| crystal | space group | case | functional | result | expt. |
|---|---|---|---|---|---|
| Sr3CuO2(O2)2 | P2_1/c | - | r²SCAN+U+rVV10 | modulus of rigidity (G) 39 GPa; Young's modulus (Y) 102 GPa | - |
| BaSc2Te4 (100) surface | Pnma | - | the study of adsorption in HSE06+D4 (starting from r²SCAN's structures) | CO adsorption energy (HSE06+D4) -0.74 eV | - |
| Cu4Mg4NiO9 | C2/m | - | DFT-HSE06 | V/N 9.6 A^3/atom | - |
| iridarsenite (IrAs2) | P21/c | - | r²SCAN+rVV10 | net spin moment 0.00 μB per atom | - |
| AlHfTaN4 | P4_122 | - | DFT-r2SCAN | enthalpy of formation -1.45 eV atom⁻¹ | - |
| LiCuMgSe2 | P3m1 | - | DFT-r2SCAN | hydrogenic acceptor binding energy 121.3 meV; acceptor Bohr radius 4.2 angstrom; hydrogenic donor ionization energy ED 10.1 meV; orbit radius of a donor electron in the hydrogenic model 48.0 angstrom; static permittivity εs in the screened Coulomb potential of a point charge 14.8 | - |
| Mn4NiBi2 | I4/mcm | - | DFT-r2SCAN | modulus of rigidity (G) 33 GPa; Young's modulus (Y) 85 GPa | - |
| LuZn8Co15S32 | R3m | - | DFT-r2SCAN | volumetric mass density 4.79 g/cm³; energy relative to competing phases 66 meV per atom; cohesive energy (E_coh) 3.91 eV atom⁻¹ | - |
| Ta7WGe16 (011) surface | P222 | - | DFT-r2SCAN | γ_surf 1.26 J/m² | - |
| Na2AcNiAl21O35 | P-1 | - | DFT-r2SCAN | volumetric mass density 3.94 g/cm³; energy relative to competing phases 33 meV per atom; cohesive energy (E_coh) 6.25 eV atom⁻¹ | - |
| ordered MnCoGe0.5Si0.5 | P1 | - | DFT-r2SCAN | net spin moment 1.43 μB per atom | - |
| Mn2ScSbO6 | P1 | elements: metals | r²SCAN+U | formation energy E_f of the most favorable swap defect between two different elements 0.01 eV | - |
| Zr2InSn3 | C2 | - | DFT-r2SCAN | enthalpy of formation -0.39 eV atom⁻¹ | - |
| NaSiSe2 | P-1 | - | r²SCAN+rVV10 | theoretical VBM–CBM gap 2.00 eV | - |
| CsY4TaO9 | P21/m | - | r²SCAN+rVV10 | enthalpy of formation -3.54 eV atom⁻¹ | - |
| AuIn18Sb5S36 | Pm | - | HSEsol | volumetric mass density 4.85 g/cm³ | - |
| zincblende BeTe | - | - | r²SCAN+rVV10 | theoretical smallest valence-to-conduction band separation at the same k-point 4.02 eV | smallest direct gap = 4.1 eV (298 K) |
| LiAcMg7Zn15N16 | P3m1 | - | r²SCANh | enthalpy of formation -0.36 eV atom⁻¹ | - |
| foordite SnNb2O6 | - | - | r²SCAN+rVV10 | incompressibility 114 GPa | - |
| MnAl2O5 (10-1) surface | C2/c | - | DFT-r2SCAN | ionization potential (IP) 6.90 eV | - |
| TiMoN2 (10-11) surface | P6_3/mmc | - | DFT-r2SCAN | γ_surf 1.79 J/m² | - |
| Tm6Ni3Zn2 | I4/mmm | - | DFT-r2SCAN | modulus of rigidity (G) 42 GPa; Young's modulus (Y) 107 GPa | - |
| CuHg2GaS4 | I-42m | (102) surface | DFT-r2SCAN | γ_surf 0.37 J/m² | - |
| MgNiIn | F-43m | - | DFT-r2SCAN | incompressibility 76 GPa | - |